Calculated properties

Calculations on Cu5O4F (C2/c) with r²SCAN yield a formation energy from the elements of -0.8 eV/atom. With r2SCAN+rVV10, we obtain for GaHoBr6 (C2/m) a formation energy from the elements of -1.5 eV/atom. In the lab, MnO2 (phase not stated) shows a formation enthalpy of -520.1 kJ/mol (298 K). With HSE, we obtain for α-manganese(IV) oxide a formation energy from the elements of -1.6 eV/atom. With r²SCAN, we obtain for In3ScO3 (P31m) a formation energy from the elements of -1.9 eV/atom. Calculations on Sr4ON2 (P6_3/mmc) with r²SCAN yield a formation energy from the elements of -1.2 eV/atom. With HSE, we obtain for Al2InAs3 (Imm2) a formation energy from the elements of -0.5 eV/atom. With r²SCAN, we obtain for Cr5Mg2C3 (P2_1/m) a formation energy from the elements of 0.1 eV/atom. With r2SCAN+rVV10, we obtain for K16LiMgV8Mn6H48 (Fm-3m) a formation energy from the elements of -0.3 eV/atom. With r²SCAN, we obtain for ordered W0.5Mo1.5N3 (P6_3/mcm) a formation energy from the elements of -0.6 eV/atom. With r2SCAN+rVV10, we obtain for Zr3PbO2 (P-4m2) a formation energy from the elements of -2.0 eV/atom. Calculations on CuLa3O5 (C2/m) with r²SCAN yield a formation energy from the elements of -3.1 eV/atom. With r²SCAN, we obtain for SnZrSiO6 (P2/c) a formation energy from the elements of -2.9 eV/atom.